DFT results

Si(100)-(2×1):Br with one Br on each dimer atom, etch step (*Si)2(*SiBr)SiBr + HBr(g) → (*Si)2SiBr2 + *SiHBr (HBr breaking the Si-Si dimer bond), 1.18 nm² cell; transition-state theory on rev-vdW-DF2//r2SCAN+rVV10 (remark: r2SCAN+rVV10 missed its lab check on barriers); log10 of the rate of crossing the barrier in s⁻¹ (from the gas at 1 Torr, per free site, 25 °C): -26.4; log10 of the rate of crossing the barrier in s⁻¹ (from the gas at 1 Torr, per free site, 250 °C): -14.0; log10 of the rate of crossing the barrier in s⁻¹ (from the gas at 1 Torr, per free site, 600 °C): -7.3; log10 of the rate constant of crossing the barrier in s⁻¹ (from the adsorbed state, 25 °C): -19.9; log10 of the rate constant of crossing the barrier in s⁻¹ (from the adsorbed state, 250 °C): -6.7